orthorhombic Al2Ti in No. 65, 0.2 at.% excess Ti, with the a axis shorter than b by PBEsol + dilute-defect thermodynamics (remark: the same calculation in r2SCAN missed its lab check on diffusion in compounds; a lower path may exist) -> effective diffusion activation energy parallel to b at 300 °C, divacancy mechanism, including formation and migration terms 4.88 eV, E_a^eff (Ti_i, b axis, 300 °C), formation + migration 5.28 eV
cubic Zr3Al in No. 221, 0.2 at.% excess Al by r2SCAN + dilute-defect thermodynamics (remark: this method missed its lab check on diffusion in compounds; a lower path may exist) -> total effective activation energy for diffusion by vacancy pairs (divacancies) at 300 °C, formation plus migration 6.63 eV